DFT results

Within r2SCAN+rVV10, a sheet of MnPdO4 [C2/m] (2 layers) (remark: not the ground state) is found to have an average nearest-neighbor distance of 1.921 Å, a thickness excluding van der Waals radii of 6.321 Å and an average spacing between adjacent layers of 4.360 Å.
Within DFT-PBEsol, the (110) surface of FeRhPd [P4/nmm] (7.6 Å film) is found to have an average nearest-neighbor distance of 2.526 Å, a distance between the top and bottom atomic planes of the slab of 5.848 Å and a closest atom–atom distance of 2.470 Å.
Within DFT-HSE06, LuS₂Tl (11-20) [R-3m] (slab thickness = 3.9 Å) is found to have an average nearest-neighbor distance of 2.682 Å, a distance between the top and bottom atomic planes of the slab of 2.077 Å and a closest atom–atom distance of 2.548 Å.
Within DFT-r2SCAN, GaNSr (110) [P4/nmm] (slab thickness = 10.7 Å) is found to have an average nearest-neighbor distance of 2.090 Å, a distance between the top and bottom atomic planes of the slab of 8.090 Å and a closest atom–atom distance of 1.831 Å.
Within DFT-r2SCAN, Cu₂HfPd₅ (100) [I4/mmm] (slab thickness = 8.0 Å) is found to have an average nearest-neighbor distance of 2.599 Å, a distance between the top and bottom atomic planes of the slab of 6.035 Å and a closest atom–atom distance of 2.527 Å.
Within DFT-HSE06, the (001) surface of K2SnBr4 [C2/m] (15.7 Å film) is found to have an average nearest-neighbor distance of 3.056 Å, a distance between the top and bottom atomic planes of the slab of 13.34 Å and a closest atom–atom distance of 2.887 Å.
Within DFT-HSE06, CaO₅Sr₄ (110) [I4/m] (slab thickness = 11.3 Å) is found to have an average nearest-neighbor distance of 2.411 Å, a distance between the top and bottom atomic planes of the slab of 10.04 Å and a closest atom–atom distance of 2.295 Å.
CaSc₂Zn₉ (100) [C2/m] (slab thickness = 4.3 Å) was studied in DFT-r2SCAN, where its average nearest-neighbor distance equals 2.603 Å, its distance between the top and bottom atomic planes of the slab equals 2.968 Å and its closest atom–atom distance equals 2.476 Å.
The (11-20) surface of Na3LuCl6 [R-3] (14.0 Å film) was studied in DFT-PBEsol, where its average nearest-neighbor distance equals 2.593 Å, its distance between the top and bottom atomic planes of the slab equals 12.95 Å and its closest atom–atom distance equals 2.455 Å.
Au₂Ge₄Y₃ (001) [C2/m] (slab thickness = 16.0 Å) was studied in DFT-r2SCAN, where its average nearest-neighbor distance equals 2.670 Å, its distance between the top and bottom atomic planes of the slab equals 14.15 Å and its closest atom–atom distance equals 2.452 Å.
The (0001) surface of MgNi3 [P63/mmc] (8.2 Å film) was studied in DFT-r2SCAN, where its average nearest-neighbor distance equals 2.461 Å, its distance between the top and bottom atomic planes of the slab equals 6.644 Å and its closest atom–atom distance equals 2.426 Å.
Within DFT-r2SCAN, IrO₄Y (001) [P2₁/c] (slab thickness = 10.8 Å) is found to have an average nearest-neighbor distance of 1.976 Å, a distance between the top and bottom atomic planes of the slab of 9.953 Å and a closest atom–atom distance of 1.838 Å.
Sb₆Ti₆Zr (10-11) [P6/mmm] (slab thickness = 8.6 Å) was studied in DFT-r2SCAN, where its average nearest-neighbor distance equals 2.771 Å, its distance between the top and bottom atomic planes of the slab equals 7.273 Å and its closest atom–atom distance equals 2.672 Å.
Within DFT-r2SCAN, the (100) surface of ThPt2B2C [I4/mmm] (5.7 Å film) is found to have an average nearest-neighbor distance of 1.909 Å, a distance between the top and bottom atomic planes of the slab of 3.966 Å and a closest atom–atom distance of 1.475 Å.
Within DFT-r2SCAN, Au₂CTi₂ (10-11) [R-3m] (slab thickness = 7.9 Å) is found to have an average nearest-neighbor distance of 2.355 Å, a distance between the top and bottom atomic planes of the slab of 6.834 Å and a closest atom–atom distance of 2.051 Å.
S₂TeZn₃ (11-20) [P3m1] (slab thickness = 5.9 Å) was studied in DFT-HSE06, where its average nearest-neighbor distance equals 2.346 Å, its distance between the top and bottom atomic planes of the slab equals 4.801 Å and its closest atom–atom distance equals 2.267 Å.